When cubic NbTaK₂O₆ (Fm3̄m, No. 225) (biaxially strained by -1.6% in the (001) plane) is calculated with PBE, the average volume per atom is 12.7 Å³ per atom.
When FeB-type PtY is calculated with PBEsol, the average volume per atom is 21.4 Å³ per atom.
We ran PBE on Hg2SSe (P3m1) and found that its average volume per atom is 28.9 Å³ per atom.
We ran rigid-ion Morse (force field) on K2NiF4-type strontium orthostannate (I4/mmm, No. 139) (at 4 gigapascals) and found that its average volume per atom is 14.5 Å³ per atom.